Simulation summary

Si4O5N2/Si(001), Si dangling bond (backed by three Si, a centre of the Pb family) with Sb in place of the Si near the interface, in the silicon, 0.9 Å away from interface 1 by hybrid DFT (HSE06) (remark: one site in one model; not checked against measurements) -> passivation reaction energy (negative if exothermic) exchanging atoms with rhombohedral Sb and Si (Fermi level at mid-gap of Si) -0.39 eV